Crystal  Space group  Theory  Resistivity ρ at 300 K [μΩ-cm]
cubic MgIrAgIn  F-43m, No. 216  DFT-r2SCAN  8.5